Simulation summary

carbon tetraiodide (I-42m, no. 121) by HSE06+D3 → mean electron effective mass 0.87 m_e
Ta3Cr2 intermetallic (I4/mmm, no. 139), +3.6% biaxial (001) strain at constant perpendicular cell length by PET-OMat-S (machine-learned potential) → energy relative to the unstrained cell 56.09 meV/atom, mean in-plane stress, positive in tension 14.97 GPa
Ni13Co2 intermetallic (C2/m, no. 12), with the lattice vectors of Fe13Co2 by PBEsol → net magnetic moment 0.74 μB/atom
Hf3Sn intermetallic (Pm-3n, no. 223), with the lattice vectors of Nb3Sn by r2SCAN → calculated band gap 0.00 eV